Calculated properties

Q: What does r2SCAN meta-GGA give for BAs (F$\bar{4}$3m, cubic) (under a constant hydrostatic pressure of 4 GPa, in tension along [100], other stresses relaxed, stress and strain counted from the hydrostatic state)?
A: The strain enthalpy at 1% tensile strain is 1.2 meV atom⁻¹, the strain enthalpy at 2.5% tensile strain is 7.2 meV atom⁻¹, the strain enthalpy at 5% tensile strain is 28.4 meV atom⁻¹, the strain enthalpy at 7.5% tensile strain is 63.4 meV atom⁻¹, the strain enthalpy at 10% tensile strain is 111.5 meV atom⁻¹ and the strain enthalpy at 12.5% tensile strain is 172.1 meV atom⁻¹.

Task: estimate the HSE06 hybrid DFT result for an O vacancy with added H and F near the interface of orthorhombic Hf0.5Zr0.5O2(100) on amorphous SiO2 (0.7 Å into the orthorhombic Hf0.5Zr0.5O2 from interface 1) (remark: one site in one model; its depth differs with its charge; not checked against measurements).
Answer: binding energy (positive if bound) relative to free H and F atoms, charge 0 before and after 8.89 eV

Task: estimate the DFT (PBEsol) result for Ag on Ta's site at the 1/2⟨111⟩ screw dislocation in Ta (Im-3m) (Burgers vector 1/2⟨111⟩, line along ⟨111⟩, one defect per 8.5 Å of line).
Answer: shortest interatomic distance to Ag in the bulk crystal 2.87 Å and Lowdin charge of Ag, bulk 0.66 e

Task: estimate the r2SCAN meta-GGA result for a Ta atom occupying a Hf lattice site adjacent to the H interstitial (Ta$_{\mathrm{Hf}}$–H$_{\mathrm{i}}$) in monoclinic HfO$_2$ (P2$_1$/c, monoclinic) (net spin 1 μB at charge +1 and 0 μB at charge 0, in a metastable form at charge +1) (remark: one charge is never the lowest (negative U); this method missed its lab check).
Answer: (0/+1) defect level above the top of the valence band 2.03 eV and (0/+1) defect level below the bottom of the conduction band 2.55 eV

Task: estimate the LAK on r2SCAN geometries result for an In atom (bonded to 5 O at 2.04 to 2.38 Å) in amorphous In-Ga-Zn oxide (In:Ga:Zn = 2:3:1) (defect-free, quenched sample 5) (remark: such values missed their lab check, which had only other elements; a learned potential made the glass; the sign means little, as η is near 1).
Answer: ¹¹⁵In quadrupolar coupling constant C_Q -239 MHz

Q: What does PBEsol on HSE06 geometries give for an Y atom occupying a Hf lattice site (Y$_{\mathrm{Hf}}$) in hafnon (HfSiO$_4$) (charge 0, spin 1/2, about C1 symmetry, nucleus: O with 1 Si at 1.66 Å and 2 Hf at 2.11 to 2.82 Å, with the most spin) (remark: the defect's images may have set the spin's place)?
A: The ¹⁷O isotropic hyperfine coupling constant is -28.8 MHz, the anisotropic ¹⁷O hyperfine coupling constant b (A∥ = a + 2b) is -61.9 MHz, the C$_Q$(¹⁷O) is -5.73 MHz and the net spin within the atom's Voronoi cell is 0.394 electrons.

Task: estimate the PBEsol ΔSCF on r2SCAN+rVV10 geometries result for an N atom (bonded to 2 C and Zr) of intact adsorbed ZrCp(NMe2)3 on pristine ruthenium (0001) substrate (coverage 0.99 per nm²) (remark: its lab check passed, but had no case like this; partly dissociated, with a bond stretched by over 18%; the hole is probably overscreened in this small cell; a charge-transfer final state, so the main line may lie higher).
Answer: N 1s binding energy (referenced to the Fermi level, calibrated to one measured line) 398.16 eV

Q: What does r2SCAN meta-GGA give for Si substituting for P at the P-core 60° perfect dislocation in GaP (F$\bar{4}$3m, cubic) (Burgers vector 1/2⟨110⟩, line along ⟨110⟩, glide plane (111), core structure: glide set, with a 5/7 ring and a single period, one defect per 15.4 Å of line) (remark: not checked against measurements)?
A: The (0/-1) transition level above the bulk valence band maximum for the defect in bulk material is 0.08 eV.

Task: estimate the PBEsol on r2SCAN geometries result for Hf diffusion via vacancies in NiAl (Pm$\bar{3}$m, cubic) (starting from Hf on Ni's site and a vacancy of Ni, whose lowest pair has Hf moved to Al's site) (remark: the same calculation in r2SCAN missed its lab check; an upper bound).
Answer: E$_a$ for diffusion at constant c$_v$ 2.26 eV

Task: estimate the r2SCAN + T-matrix result for a Ba atom occupying a Ga lattice site (Ba$_{\mathrm{Ga}}$) in GaAs (charge -1, Ba relaxed off the site) (remark: not checked against measurements; the defect's scattering is probably a little low; a charged defect's resonance can depend on the cell's size; rough, as an atom is too loosely held to be harmonic).
Answer: f$_{res}$,min from the phonon scattering phase shifts, sharp or broad resonance 0.65 THz

Task: estimate the dielectric-dependent r2SCAN hybrid on r2SCAN geometries result for N_Si at a 90° Si-core Shockley partial on the (0001) basal plane of SiC (P6$_3$mc, hexagonal) (4H polytype, Burgers vector 1/3⟨1-100⟩, line along ⟨11-20⟩, glide plane (0001), core structure: glide set, with the double-period reconstruction, one defect per 12.3 Å of line) (remark: the same calculation in r2SCAN missed its lab check in Si).
Answer: binding energy to the dislocation (positive = attractive) for a mid-gap Fermi level, charge state 0 at the core and +1 in the bulk 3.46 eV

Q: What does harmonic transition-state theory on rev-vdW-DF2 give for the reaction ZrCpCl3* + AlI3* → ZrCpCl2* + AlClI3* on Al-terminated D023-ZrAl3(110) (remark: this method missed its lab check on barriers; the saddle has no imaginary mode on a rigid slab; the saddle is mainly another motion than the bond's breaking; further bonds break past the saddle)?
A: The log10(k$_f$/s⁻¹) at 200 °C, per site at unit coverages is 6.9, the log10(k$_f$/s⁻¹) at 300 °C, per site at unit coverages is 8.1, the log10(k$_f$/s⁻¹) at 400 °C, per site at unit coverages is 8.9 and the log10 k$_b$ (s⁻¹ per site, unit coverages) at 300 °C is 13.1.